crystal; symmetry; system; observed; theory; remark; result
TiP2O6F2; P-3, no. 147; Sb incorporated on the P sublattice (Sb_P), 1 in every 6 substituted; -; r2SCANh; -; "calculated largest energy gap near the Fermi level 4.374 eV; calculated HOMO-LUMO energy gap ΔEHL 4.374 eV"
CsICl6; R-3m, no. 166; -; -; r2SCAN meta-GGA; -; calculated energy gap 2.41 eV
Ta2HfTe6; C2/m, no. 12; -; -; optPBE-vdW; -; wavenumber of the lowest-lying optical phonon at the Brillouin zone centre (negative if imaginary) 33.30 cm^-1
VMo3Te8; Pmm2, no. 25; -; -; DFT-LDA; -; "density of states within about 0.4 eV of the Fermi energy 0.443 states/eV per atom; maximum spin magnetic moment on a single atom 0.000 Bohr magnetons"
Sb2STe2; P2/m; -; -; HSE06+D3; -; calculated direct gap Eg,dir 0.614 eV
Ga2Ge2O7; P21/c, no. 14; -; -; DFT (PBEsol); -; formation energy from the elements -1.76 eV per atom
Ga2ZnPt2; P-3m1, no. 164; -; -; HSE06 hybrid DFT; -; "elastic constant C33 271.8 GPa; elastic constant C44 48.16 GPa; Voigt-Reuss-Hill Poisson ratio ν_VRH 0.344"
Al9CuMoW; P312, no. 149; neutral Mo antisite on the Al site (Mo_Al) (site 2 of 4), 36 atoms per supercell; -; r2SCAN+SOC; -; density of states within about 0.4 eV of the Fermi energy 0.374 states/eV per atom
Al4InAs3Sb2; Cm, no. 8; -; -; PET-OMat-S+D3(BJ) (machine-learned potential); -; formation energy from the elements -0.22 eV per atom
Ba2SrAg6; P6/mmm; Pb substituting for Ag, 16.7% Pb; -; DFT (PBEsol); -; density of states within about 0.4 eV of the Fermi energy 0.556 states/eV per atom
Co2RhFe; I-4m2, no. 119; Mn incorporated on the Rh sublattice (Mn_Rh), 1 in every 8 substituted; -; DFT (PBEsol); doubtful; substitution energy -0.30 eV
FrZnAs; P63/mmc; neutral Li interstitial, 24-atom cell, from the pure elements; -; r2SCAN meta-GGA; -; E_form 1.58 eV
WP2; Cmc21; -; -; HSE06 hybrid DFT; -; density of states within about 0.4 eV of the Fermi energy 0.133 states/eV per atom
ZnPd6Cr; Pmmm, no. 47; Ni incorporated on the Pd sublattice (Ni_Pd) (next to 2 Cr, 8 Pd and 2 Zn), 1 in every 24 substituted; -; r2SCAN meta-GGA; doubtful; substitution energy 0.34 eV
TaHfSe; P4/nmm, no. 129; free-standing 2D crystal, 1L; -; vdW-DF3-opt2; -; work function φ 4.27 eV
WSi2C3; Imm2, no. 44; (100) surface plane, slab thickness = 4.6 Å; -; HSE06 hybrid DFT; doubtful; work function φ 4.55 eV
Hf4Zr2C3N3; Pmm2; neutral N vacancy (site 2 of 3), 24-atom cell; -; r2SCAN meta-GGA; -; density of states within about 0.4 eV of the Fermi energy 0.252 states/eV per atom
CaCu2Si; R-3m; -; -; DFT-LDA; -; "density of states within about 0.2 eV of the Fermi energy 0.337 states/eV per atom; ⟨vF⟩ 6.885 10⁵ m/s; isotropic shear modulus μ (Hill approximation) 44.96 GPa; polycrystalline Young's modulus (Hill) 113.5 GPa; elastic constant C11 216.3 GPa; elastic constant C12 60.75 GPa"
Pd4Se3S5; P3m1, no. 156; -; -; r2SCAN+D3(BJ); -; "density 6.255 g/cm³; average nearest-neighbor distance ⟨dNN⟩ 2.420 Å; a-axis length 7.258 Å; length of lattice vector c 4.788 Å; average distance d_avg from Se to the 3 nearest atoms 2.494 Å; average distance d_avg from S to the 3 nearest atoms 2.411 Å"
IrPdNi2Si2; P4mm; neutral Ni-on-Pd antisite, 24-atom cell, from the pure elements; -; PET-OMat-S (machine-learned potential); -; E_form 0.50 eV
AgPt2Mo; P4/mmm, no. 123; (110) surface plane, slab thickness = 3.9 Å; -; WC; doubtful: it includes the strain energy of another functional's geometry; surface formation energy 2.38 J/m2
TiCu2Li2S4; I-42m, no. 121; -; -; DFT (PBEsol); -; compression modulus 46 GPa
Sn3Ge5Se5Te3; Pm, no. 6; neutral Ge vacancy (V_Ge) (site 1 of 5), 32 atoms per supercell; -; HSE06 hybrid DFT; doubtful: the cells may differ in a second way, such as a distortion that only some of them made, so their differences needn't come from the stated change; calculated largest energy gap near the Fermi level 0.295 eV
Pd2FePt3Co2Ni2; I4mm; -; -; PET-OMat-S (machine-learned potential); -; "isotropic shear modulus μ (Hill approximation) 72.57 GPa; polycrystalline Young's modulus (Hill) 192.1 GPa; ω_max(Γ) of the simulation cell 232.9 cm^-1; E_mix (ref. PdFe2CoNi and PdPt2CoNi, both P4mm) -4.241 meV per atom; Voigt-Reuss-Hill Poisson ratio ν_VRH 0.324; polycrystalline P-wave velocity 4.538 km s⁻¹"
Ag3Pd4Te; I4/mmm, no. 139; neutral Ag vacancy (V_Ag) (14-fold site), 32 atoms per supercell; -; PBEsol+DMFT; -; "largest lasting magnetic moment of any d shell in the paramagnetic regime 0.023 Bohr magnetons; maximum short-time (τ = 0) d-shell moment 0.625 Bohr magnetons"
Ca3GeN3; R-3; C substituting for N, 1 in 12; -; r2SCAN+rVV10; -; "total spin moment ms of the cell 0.926 Bohr magnetons; maximum spin magnetic moment on a single atom 0.218 Bohr magnetons"
Sc5RhIn4; P4/mmm; -; -; DFT (PBEsol); -; "isotropic shear modulus μ (Hill approximation) 41.82 GPa; polycrystalline Young's modulus (Hill) 107.2 GPa; elastic constant C11 125.0 GPa; elastic constant C12 52.50 GPa; elastic constant C13 67.78 GPa; elastic constant C33 108.7 GPa"
orthorhombic yttrium monoaluminate; -; (001) surface plane, slab thickness = 10.3 Å; -; BEEF-vdW; -; ionization potential 6.29 eV
rhombohedral K5AuBi2; R-3m; substitutional Rb impurity at the K site (next to 6 Bi and 8 K), 1 in every 20 substituted; -; HSE06 hybrid DFT; -; substitution energy 0.01 eV
chalcopyrite copper thiogallate; I-42d, no. 122; Ru incorporated on the Cu sublattice (Ru_Cu), 1 in every 10 substituted; undoped CuGaS2 (chalcopyrite, I-42d): band gap = 2.5 eV (298 K, direct); RS-DDH; -; "calculated largest energy gap near the Fermi level 1.635 eV; calculated HOMO-LUMO energy gap ΔEHL 1.635 eV; total spin moment ms of the cell 3 Bohr magnetons; maximum spin magnetic moment on a single atom 2.040 Bohr magnetons"
CoNb4As; P4/mcc, no. 124; (101) surface plane, slab thickness = 5.9 Å; -; r2SCAN meta-GGA; -; "average nearest-neighbor distance ⟨dNN⟩ 2.493 Å; film thickness (nucleus to nucleus) 4.776 Å; minimum distance between any two atoms 2.323 Å"
Heusler GaCo2Fe; -; Ni incorporated on the Co sublattice (Ni_Co), 1 in every 16 substituted; -; DFT (PBEsol); -; "density of states within about 0.4 eV of the Fermi energy 0.577 states/eV per atom; electron spin polarization in an energy window around EF -29.62 %; total spin moment ms of the cell 40.52 Bohr magnetons; maximum spin magnetic moment on a single atom 2.786 Bohr magnetons"